compound; symmetry; system; theory; remark; calculated band gap [eV]; expt.
SnGe₂SiO₈; Imm2; -; GGA-PBEsol; -; 1.71; -
TaNbV2O10; Pm; -2% uniaxial strain along [010]; GGA-PBE; -; 1.63; -
Ti₂Sn₃S₁₀; C2/m; +2.25% uniaxial deformation along [010]; r²SCAN; -; 0.72; -
Ti₂IrPtSi₄; Pm; -; LDA; -; 0.00; -
ScGaN2; R3m; on the lattice of InGaN2; r²SCAN; -; 2.10; -
quartz (SiO₂); P3₂21; (0001) plane strained biaxially by +2.4%; GGA-PBEsol; -; 5.61; unstrained SiO2 (quartz, P3121): band gap 9.0 eV (approximate)
Y₂O₂Te; I4/mmm; -; GW (G0W0 from PBEsol); -; 2.04; -
rhombohedral BaTiO₃; -; (0001) plane strained biaxially by -1%; HSE; -; 3.94; unstrained BaTiO3 (tetragonal, P4mm): band gap 3.2 eV (approximate)
Al₂NP; P3m1; (101̄0) plane strained biaxially by -1.5%; HSE; doubtful: the step to a band edge, which was taken from another method's bands, may not hold here; 0.00; -
Li₂PbNP; P4/mmm; -; PBE+D3(BJ); -; 0.00; -
Ti₂PN; P4/mmm; -; GGA-PBEsol; -; 0.00; -
Y2InGaO6; P-6m2; -; HSE06@PBE; -; 3.68; -
grattarolaite (Fe3PO7); R3m; -2.25% biaxial strain in the (0001) plane; HSEsol; not the ground state; 3.19; -
YAlN₂; P3m1; -; SCAN; -; 2.21; -
BaCaSn2O6; P4/mmm; -; GGA-PBEsol; -; 0.76; -
SiGe; P6₃mc; initial space group P63mc; r²SCAN; -; 0.48; Si0.5Ge0.5 (alloy, amorphous): optical gap 1.45 eV (film, hydrogenated a-Si,Ge:H, about 50 at.% Ge, glow discharge, Tauc plot)